First-principles data

crystal  symmetry  case  functional  remark  ionization energy [eV]  measured
rhombohedral AlInCdO₄  R3m  (112̄0) face, 6.7-Å-thick slab  HSE06  -  7.0  -
rhombohedral AgIrLa₂Sb₂  R3m  (112̄0) face, 4.7-Å-thick slab  PBEsol  -  3.4  -
rhombohedral InAlAsBi  R3m  (112̄0) face, 6.7-Å-thick slab  PBE  -  4.6  -
orthorhombic tridymite (SiO2)  C2221  (110) surface, 4.4 Å film  PBE  -  8.3  SiO2 (amorphous): ionisation energy = 9.4 eV
Sc2TiSiO7  Cm  (010) surface, 4.3 Å film  HSE06  -  6.4  -
InAlSb2  R3m  (11-20) surface, 6.8 Å film  PBE  -  4.8  -
orthorhombic GeSiO₄  Cmmm  (100) face, 15.3-Å-thick slab  r2SCAN  -  8.3  -
tungsten telluride  -  two-dimensional structure  HSE06  -  5.0  -
indium(III) phosphide  -  (110)-oriented slab, approx. thickness 8 Å, As instead of the outermost P  PBEsol  -  4.9  -
rhombohedral ZnCdTe₂  R3m  (112̄0) face, 8.9-Å-thick slab  PBEsol  -  5.3  -
monoclinic antimony tribromide  C2/m  two-dimensional structure, 2 layers thick  HSE06@PBE  -  7.1  -
orthorhombic gallium sesquisulfide  Imm2  (110) face, 13.7-Å-thick slab  PBE  -  6.4  -
Ge₂AsP  -  two-dimensional structure  PBE  doubtful  5.4  -
hexagonal GaInSe₂  P6₃mc  two-dimensional structure, 2 layers thick  PBE+D3(BJ)  doubtful  5.8  -
rhombohedral AlGaN₂  R3m  (112̄0) face, 7.8-Å-thick slab  PBEsol  -  5.7  -
orthorhombic barium cerate  Pnma  (001) face, 12.4-Å-thick slab  HSE06  -  6.1  -